First-principles data

When HfMgZn4 (No. 51) (superlattice period 2 + 2) is calculated with PET-MAD-S 1.6 (machine-learned potential), the Voigt–Reuss–Hill shear modulus is 48.73 GPa, the Young's modulus (Voigt–Reuss–Hill average) is 123.2 GPa, the isotropic Poisson ratio (VRH) is 0.264, the speed of sound (longitudinal, polycrystalline) is 4.357 km/s, the polycrystalline transverse sound velocity is 2.467 km/s and the elastic Debye temperature θD is 323.8 K. When Fe4PdPtNi2 (No. 123) (superlattice period 1 + 1) is calculated with EAM (force field), the Voigt–Reuss–Hill shear modulus is 46.73 GPa, the Young's modulus (Voigt–Reuss–Hill average) is 127.3 GPa, the C11 is 175.2 GPa, the C12 is 144.3 GPa, the C13 is 140.6 GPa and the C33 is 189.2 GPa. We ran MACE-MPA-0 (machine-learned potential) on Mg2AuAgZnCd (No. 156) (superlattice period 2 + 2) and found that its Voigt–Reuss–Hill shear modulus is 13.82 GPa, its Young's modulus (Voigt–Reuss–Hill average) is 38.46 GPa, its isotropic Poisson ratio (VRH) is 0.392, its speed of sound (longitudinal, polycrystalline) is 3.150 km/s, its polycrystalline transverse sound velocity is 1.330 km/s and its elastic Debye temperature θD is 168.3 K. We ran PET-MAD-S 1.6 (machine-learned potential) on ordered TaSn0.5Si0.5C2 (No. 156) (superlattice period 1 + 1) and found that its Voigt–Reuss–Hill shear modulus is 72.51 GPa, its Young's modulus (Voigt–Reuss–Hill average) is 191.8 GPa and its maximum phonon frequency at Γ (simulation cell) is 768.8 cm^-1. When FeCoPt2Pd2Ni2 (No. 47) (superlattice period 1 + 1) is calculated with EAM (force field), the Voigt–Reuss–Hill shear modulus is 56.24 GPa and the Young's modulus (Voigt–Reuss–Hill average) is 154.4 GPa. When ZrNbCN (Pmmm) (3 + 3 superlattice) is calculated with PET-OMat-S (machine-learned potential), the Voigt–Reuss–Hill shear modulus is 145.3 GPa and the Young's modulus (Voigt–Reuss–Hill average) is 365.9 GPa. We ran SevenNet-l3i5 (machine-learned potential) on ordered Na0.5Li0.5Ti2O3 (No. 164) (superlattice period 1 + 1) and found that its Voigt–Reuss–Hill shear modulus is 42.02 GPa, its Young's modulus (Voigt–Reuss–Hill average) is 113.5 GPa, its C11 is 180.2 GPa, its C12 is 95.72 GPa, its C13 is 104.7 GPa and its C33 is 166.7 GPa. When Hf3Zr3C2N2 (R3) (1 + 1 superlattice) is calculated with PET-OMat-S (machine-learned potential), the Voigt–Reuss–Hill shear modulus is 102.6 GPa, the Young's modulus (Voigt–Reuss–Hill average) is 259.4 GPa and the maximum phonon frequency at Γ (simulation cell) is 577.5 cm^-1. When ordered HgSe0.5S0.5 (No. 156) is calculated with Stillinger-Weber (force field), the Voigt–Reuss–Hill shear modulus is 21.30 GPa, the Young's modulus (Voigt–Reuss–Hill average) is 57.09 GPa, the C11 is 89.76 GPa, the C12 is 46.86 GPa, the C13 is 42.13 GPa and the C33 is 93.58 GPa. We ran MACE-MPA-0 (machine-learned potential) on AlGaNP (No. 6) (superlattice period 1 + 1) and found that its Voigt–Reuss–Hill shear modulus is 48.30 GPa and its Young's modulus (Voigt–Reuss–Hill average) is 124.6 GPa. When Ti2TaNbRu4 (P4/mmm) (1 + 1 superlattice) is calculated with MACE-MPA-0 (machine-learned potential), the Voigt–Reuss–Hill shear modulus is 65.36 GPa, the Young's modulus (Voigt–Reuss–Hill average) is 178.1 GPa, the C11 is 346.6 GPa, the C12 is 129.1 GPa, the C13 is 178.7 GPa and the C33 is 277.7 GPa. We ran MACE-MPA-0 (machine-learned potential) on YTaSiGe (No. 26) (superlattice period 1 + 1) and found that its Voigt–Reuss–Hill shear modulus is 72.34 GPa, its Young's modulus (Voigt–Reuss–Hill average) is 184.4 GPa, its maximum phonon frequency at Γ (simulation cell) is 339.1 cm^-1, its isotropic Poisson ratio (VRH) is 0.274, its speed of sound (longitudinal, polycrystalline) is 5.295 km/s and its polycrystalline transverse sound velocity is 2.953 km/s. When TiMoS4 (No. 187) is calculated with GFN1-xTB (tight binding) (remark: doubtful: it relaxed to a cell whose proportions differ from the given one's by over 8%), the Voigt–Reuss–Hill shear modulus is 18.54 GPa, the Young's modulus (Voigt–Reuss–Hill average) is 49.95 GPa, the C11 is 138.9 GPa, the C12 is 49.66 GPa, the C13 is 15.26 GPa and the C33 is 80.84 GPa. We ran MACE-MPA-0 (machine-learned potential) on V6NiSi (No. 200) (superlattice period 1 + 1) and found that its Voigt–Reuss–Hill shear modulus is 75.11 GPa, its Young's modulus (Voigt–Reuss–Hill average) is 195.4 GPa, its maximum phonon frequency at Γ (simulation cell) is 280.6 cm^-1, its isotropic Poisson ratio (VRH) is 0.301, its speed of sound (longitudinal, polycrystalline) is 6.401 km/s and its polycrystalline transverse sound velocity is 3.415 km/s. We ran PET-OMat-S (machine-learned potential) on RhNiCu (No. 156) and found that its Voigt–Reuss–Hill shear modulus is 83.23 GPa, its Young's modulus (Voigt–Reuss–Hill average) is 216.7 GPa, its C11 is 323.3 GPa, its C12 is 128.4 GPa, its C13 is 104.4 GPa and its C33 is 319.3 GPa. We ran PET-OMat-S (machine-learned potential) on ordered Zn0.5Hg0.5S (No. 156) and found that its Voigt–Reuss–Hill shear modulus is 23.84 GPa, its Young's modulus (Voigt–Reuss–Hill average) is 62.88 GPa, its C11 is 84.69 GPa, its C12 is 42.16 GPa, its C13 is 39.10 GPa and its C33 is 114.0 GPa.